compound, symmetry, case, functional, EA [eV]
SrAgBiSe3, P21/m, "(010) surface, 10.4 Å film", DFT-PBEsol, 4.03
orthorhombic YWN3 (001), Cmcm, 6.0 Å thin film, DFT-PBEsol, 4.26